Crystal	Symmetry	System	Method	Remark	Result	measured
ordered In<sub>0.5</sub>Ga<sub>0.5</sub>S	P-3m1, #164	-	r2SCAN+rVV10	-	hole effective mass m<sub>h</sub>* harmonically averaged over directions 0.403 m₀	-
FeNiHfTiO<sub>6</sub>	R3, #146	-	PBEsol	-	maximum site-projected spin moment 3.629 Bohr magnetons; ΔE<sub>mix</sub> vs. R3 FeNiTi<sub>2</sub>O<sub>6</sub> and R3 FeNiHf<sub>2</sub>O<sub>6</sub> 1.195 meV per atom	-
Ta<sub>3</sub>Ge<sub>2</sub>Si<sub>4</sub> (001)	C2, #5	13.3 Å film	r2SCAN+rVV10	-	vacuum work function 4.40 eV	-
Mo3W3CoIr	R3	-	PET-OMat-S (machine-learned potential)	-	average volume per atom 15.2 Å3/atom	-
SnGeS4	I41/a	-	r2SCAN+D3(BJ)-ATM	-	highest zone-center phonon frequency of the computed cell 431.8 1/cm; ΔE<sub>mix</sub> vs. P42/nmc GeS<sub>2</sub> and P42/nmc SnS<sub>2</sub> -3.361 meV per atom	-
Mo<sub>3</sub>TeSe<sub>5</sub>	-	atomically thin sheet	WC	-	formation energy from the elements -0.63 eV/atom	-
ordered Sc<sub>0.5</sub>In<sub>0.5</sub>N	R-3m, #166	under +1.6% of biaxial strain in the (0001) plane ({111} on the underlying cubic axes)	r²SCAN	-	calculated maximum gap around the Fermi energy 2.376 eV; calculated energy separation between the highest filled and lowest empty states 2.376 eV	-
ordered InP<sub>0.6</sub>As<sub>0.4</sub>	Cm, #8	neutral P vacancy (site 2 of 3), 30-atom cell	r²SCAN	-	average outward movement of the atoms coordinating the defect site -0.237 Å; largest displacement of a host atom 0.319 Å	-
zinc-blende gallium monophosphide (110)	F-43m, #216	17.3 Å film	SevenNet-0 (machine-learned potential)	-	γ<sub>surf</sub> 0.69 J/m2	surface energy 1.9 J/m² (zinc-blende, (110) face)
W<sub>3</sub>Ge<sub>2</sub>Si<sub>4</sub>	Fmm2, #42	-	PET-OMat-S (machine-learned potential)	-	bulk modulus 198 GPa	-
Si<sub>13</sub>C<sub>3</sub>	Pm, #6	Sb-for-Si substitution (site 11 of 13), 3.85% Sb	r²SCAN	-	density of states within about 0.4 eV of the Fermi energy 0.131 states/eV per atom	-
In2GaAlSe3S3	P1	-	r²SCAN	-	average volume per atom 21.7 Å3/atom	-
Zn<sub>2</sub>C (001)	P4<sub>2</sub>/mnm, #136	8.2 Å film	r2SCAN+D4	doubtful: it includes the strain energy of another functional's geometry	γ<sub>surf</sub> 1.66 J/m2	-
SiO<sub>2</sub> (silicon(IV) oxide)	-	slab model of the (110) surface, about 11 Å thick, with S for the outermost O	HSE06	-	calculated band gap 4.31 eV	-
ordered In<sub>0.5</sub>Al<sub>0.5</sub>P (010)	Cm, #8	10.0 Å film	PBEsol	-	γ<sub>surf</sub> 0.74 J/m2	-
Ge<sub>3</sub>C (11-20)	P3m1, #156	3.6 Å film	PET-OMAD-S (machine-learned potential)	-	γ<sub>surf</sub> 0.55 J/m2	-
BaTe<sub>3</sub> (barium tritelluride)	P-42<sub>1</sub>m, #113	(100)-oriented surface, 4.0 Å film	HSE06	-	valence band maximum below the vacuum level 4.80 eV	-
ordered Cd<sub>0.5</sub>Zn<sub>0.5</sub>S	P-4m2, #115	neutral S self-interstitial, 32-atom cell, from the pure elements	r²SCAN	-	defect formation energy 1.57 eV	-
Ga<sub>2</sub>ScN<sub>3</sub>	Cm, #8	-	PBE	-	formation energy from the elements -0.79 eV/atom	-
ordered Sn<sub>0.125</sub>Ge<sub>0.875</sub>	I-42m, #121	neutral Sn vacancy, 32-atom cell	PBE	-	average outward movement of the atoms coordinating the defect site -0.364 Å; largest displacement of a host atom 0.377 Å	-
WVS4	P-6m2	tungsten-site tantalum, site fraction 1/4	PBE+D3(BJ)	-	density of states within about 0.4 eV of the Fermi energy 0.398 states/eV per atom; spin polarization near E<sub>F</sub> -18.32 %; net spin magnetisation per cell 3.196 Bohr magnetons; maximum site-projected spin moment 0.672 Bohr magnetons	-
Mo<sub>2</sub>GaC MAX phase	P6<sub>3</sub>/mmc, #194	under +1.2% of biaxial strain in the (0001) plane (on the ordered crystal's own axes)	PBEsol	-	a-axis length 3.068 Å; c-axis lattice parameter 12.91 Å	unstrained Mo2GaC (MAX phase, P63/mmc): a = 3.01, c = 13.18 Å
TiSe<sub>2</sub> (titanium(IV) selenide)	-	atomically thin sheet	r2SCAN+rVV10	-	vacuum work function 5.41 eV	-
Ga2Al2N3P	P3m1	-	MACE-MPA-0 (machine-learned potential)	-	bulk modulus 134 GPa	-
ZrInN<sub>2</sub>	P4/mmm, #123	-	PBE	-	density of states within about 0.4 eV of the Fermi energy 0.299 states/eV per atom; ΔE<sub>mix</sub> vs. Fm-3m InN and Fm-3m ZrN 170.2 meV per atom	-
Ga<sub>3</sub>Sc<sub>2</sub>AlN<sub>6</sub> (10-10)	P31m, #157	14.8 Å film	PBEsol	-	valence band maximum below the vacuum level 4.25 eV	-
wurtzite ZnS	P63mc	neutral S vacancy, 36-atom cell, Zn-rich	r2SCAN+rVV10	doubtful: it includes the strain energy of another functional's geometry	defect formation energy 2.17 eV	-
Fe<sub>5</sub>Co (010)	Cmmm, #65	4.0 Å film	PBE	-	mean nearest-neighbor separation 2.406 Å; height difference between the highest and lowest nuclei in the film 1.989 Å; min. internuclear distance 2.328 Å	-
ordered RuGe<sub>0.5</sub>Si<sub>0.5</sub> (001)	P2<sub>1</sub>, #4	14.5 Å film	r²SCAN	doubtful: it includes the strain energy of another functional's geometry	γ<sub>surf</sub> 2.32 J/m2	-
TiPtSi (010)	Pnma, #62	5.7 Å film	PET-OMat-S (machine-learned potential)	-	γ<sub>surf</sub> 2.09 J/m2	-
BaSrTi<sub>2</sub>O<sub>6</sub> (BST 50/50)	P4mm, #99	vanadium-for-Ti substitution (6-fold site), 1 in 6	PBE	-	net spin magnetisation per cell 1 Bohr magnetons; maximum site-projected spin moment 0.812 Bohr magnetons	-
ZrSn<sub>3</sub>O<sub>8</sub>	Fmm2, #42	-	RPBE	-	calculated band gap 2.65 eV	-